At the PBEsol level, V<sub>Ti</sub> (q = 0) (site 1 of 3) in monoclinic Ti<sub>3</sub>MoSi<sub>4</sub> (space group Pm) (32-atom supercell) shows a density of states within about 0.4 eV of the Fermi level of 0.541 states/eV per atom.

According to WC, Zn<sub>Ag</sub> in tetragonal Au<sub>6</sub>Ag (space group P4/mmm) (1/4 substitution) has a density of states within about 0.4 eV of the Fermi level of 0.263 states/eV per atom.